crystal; system; theory; remark; Fermi level, counted upwards from the conduction band minimum, at which the ion takes two electrons and parts into a neutral O vacancy and a distant ion (charge +1) [eV]
substitutional chlorine impurity (Cl_O) in amorphous InGaZnO4 prepared by melt quenching at 3 K/ps; O site with d(O–Ga) = 1.87 Å, d(O–Zn) = 2.06 Å, d(O–In) = 2.12 Å in the defect-free cell; DD-PBE0; "a learned potential made the glass; not checked against measurements; one site in one model"; 0.31